Computed values

crystal  space group  system  functional  remark  directionally averaged hole effective mass (harmonic mean) [m_0]
BaCO3  No. 160  uniaxial [0001] strain of +1.5%  PBE  doubtful  2.422